First-principles data

Q: What does ωB97X-D3(BJ) give for the reactant complex (RC) of Rh(Me-amd)(CO) + HBr → RhH(Me-amd)Br(CO), a gas-phase oxidative addition (singlet; Me-amd: N,N'-dimethylacetamidinate)?
A: The Br-H internuclear distance for the bond broken in going from reactants to products is 1.43 angstrom, the Mayer bond order (MBO) of the Br–H bond cleaved during the reaction is 0.94, the Rh–Br distance (bond formed in the reaction) is 2.49 angstrom, the Mayer bond index of the Rh-Br bond that the reaction creates is 0.46, the Rh–H distance (bond formed in the reaction) is 3.09 angstrom and the Mayer bond index of the Rh-H bond that the reaction creates is 0.00.

Task: estimate the r²SCAN+rVV10 result for the band of the skeletal bend at Mo bonded to Cl and three O (one mode per cell) at the reacting site after the step O-H* + MoO2Cl2 → O-MoO2Cl* + HCl on Si0.5Ge0.5(100) dimer row with OH on Si and H on Ge in every dimer, alternating side to side (lateral cell size 1.2 nm²) (remark: not checked against measurements; one random arrangement of the alloy; the product may have lower forms).
Answer: per-cell infrared absorption intensity for light polarized normal to the surface 0.1 km/mol

Task: estimate the r²SCAN ΔSCF on r²SCAN+rVV10 geometries result for a Cl atom (bonded to W; Cl-W 2.36 Å) of intact adsorbed WCl5 on bare CoSi2(111) slab whose topmost trilayer is Si–Co–Si (at a coverage of 0.91/nm²) (remark: not checked against measurements; may be in another magnetic state; at best metastable, as a reacted form is lower).
Answer: Cl 2p3/2 BE shift, initial-state part (adsorbate-free surface WF added, reference: Cl bonded to H in gas-phase HCl) -0.69 eV

Q: What does r²SCAN+rVV10 give for the reaction O-H* + TaCl5 → O-TaCl4* + HCl (first ligand exchange) on amorphous HfO2 surface with an OH density of 6.7 nm⁻² (1.19 nm² slab cell) (remark: one patch of a glass that a learned potential made; the saddle covers only a later part of the step; the saddle may be that of another motion)?
A: The zero-point correction to the activation barrier from an intermediate is -0.03 eV and the ZPE(TS) − ZPE(separated reactants) is 0.02 eV.